When one impact of a neutral 50 eV Ar atom on Si(100)-(2×1) with F-saturated dimers (1 F on each dimer Si) (incident along the surface normal, on a trajectory passing 1.28 Å from the F atom 1.5 Å above the top and 1.26 Å from the Si atom at the top, substrate at 0 K, depth measured down from the topmost host atom, negative above it) is calculated with r2SCAN molecular dynamics (remark: one trajectory, not a mean), the PE gain (t = 0.8 fs) is -0.01 eV, the PE gain (t = 5 fs) is 0.10 eV, the PE gain (t = 9.2 fs) is 1.11 eV, the PE gain (t = 13.5 fs) is 5.13 eV, the PE gain (t = 18.1 fs) is 6.73 eV and the PE gain (t = 22.9 fs) is 4.58 eV.

We ran r2SCAN molecular dynamics on the recoil ejection of O from the surface of clean Al(111) + 14.5 O/nm² (one trajectory with 11.43 eV imparted along the outward normal to the topmost atom, O, held to the surface by 3 O-Al bonds, 0.83 nm² surface cell at 0 K) and found that its PE gain (t = 4.69 fs) is 1.56 eV, its PE gain (t = 10.04 fs) is 4.52 eV, its PE gain (t = 15.58 fs) is 6.51 eV, its PE gain (t = 24.03 fs) is 7.67 eV, its PE gain (t = 34.04 fs) is 8.49 eV and its PE gain (t = 43.59 fs) is 9.08 eV.